DFT results

MgGeSb2 in I-42d, temperature: 900, bands: hse06, carriers: electrons, doping: 19 | AMSET without the carriers' screening of phonons (r²SCAN's bands fitted to HSE06's, with spin-orbit coupling) | polar optical phonon scattering rate of electrons in the pure crystal at 900 K 31.4 per ps | Seebeck coefficient calculated with AMSET at 900 K and an electron concentration of 10¹⁹ cm⁻³ -447 μV/K
cubic Er1 Ru2 Zr1 in Fm-3m, No. 225, (331) facet | r²SCAN+U | work function Φ 3.53 eV
rhombohedral Mo1 O3 Sm1 in R-3, No. 148 | r²SCAN+U | thermal-conductivity-weighted median phonon mean free path Λ_50 at room temperature (Boltzmann transport, r2SCAN with Hubbard U) 61.1 nm | relative weight of four-phonon processes in the scattering of heat-conducting phonons at room temperature (r2SCAN+U Boltzmann transport) 4.0 %
trigonal In1 P1 Se2 Zn2 in P3m1, No. 156 | r²SCAN+rVV10 | average sound velocity v_m 2.69 km/s | fastest elastic wave speed in any crystal direction 4.90 km/s | lowest elastic wave velocity along any direction 1.92 km/s | Z_ac (polycrystalline) 23.4 MRayl | minimum lattice thermal conductivity at room temperature (Cahill model) 0.60 W/(m K)
trigonal Mo2 S7 Sc1 Si1 in P312, No. 149 | r2SCAN | net magnetization 0.00 μB per atom
Mg3BeSe4 in I-42m | HSE06 | calculated band gap 3.73 eV
orthorhombic Cu1 O3 Sr2 in Immm, No. 71 | r²SCAN+U with independent particles and r²SCAN+U's gap, where absorption reaches 1 per μm (remark: by direct transitions alone, 0.10 eV above the indirect gap) | photon energy at which the absorption coefficient reaches 1 μm⁻¹ 1.83 eV
monoclinic Al2 Cu2 La1 O10 Sr3 in P2_1, No. 4, (10-1) facet | r2SCAN | specific surface energy 1.21 J m⁻²
trigonal Ba1 Cd1 P2 Zn1 in P3m1, No. 156 | r2SCAN | calculated band gap 0.92 eV
Mg4Ge in P4/nmm | vdW-DF-cx | volumetric mass density 2.51 g/cm³ | density of states at the Fermi level 0.314 per eV per atom
ScGaN2 in Pmc21 | r2SCAN | net magnetization 0.00 μB per atom
NiTeO3 in Pnma, temperature: 300 | Boltzmann equation in the hybrid HSE06 | mean fractional phonon linewidth ⟨Γ/ω⟩ at room temperature from HSE06 2.8 % | off-diagonal share of the phonon thermal conductivity at room temperature calculated with HSE06 9.00 %
tetragonal Co9 Fe1 in P4/m, No. 83 | PBEsol | ρ_ph(300 K) along the most conductive axis 2.47 micro-ohm cm | mean current spin polarization ⟨P⟩ (e-ph scattering only) 92 % | magnitude of the mean phonon-limited current spin polarization 92 % | maximum current spin polarization in any direction (electron–phonon scattering only) 93 %
cubic Ag1 Se1 in F-43m, No. 216 | r2SCAN | rms group velocity of electrons at the Fermi energy 5.35 10⁵ m/s | ω_p (E ∥ a) 5.17 eV | plasma energy along the b direction 5.17 eV | ħω_p,c 5.17 eV
AgCdBeInTe4 in I-4 | r2SCAN | ΔE_f -0.41 eV atom⁻¹
cubic Mg1 Zn3 in Pm-3m, No. 221 | r2SCAN | ΔE_f -0.04 eV atom⁻¹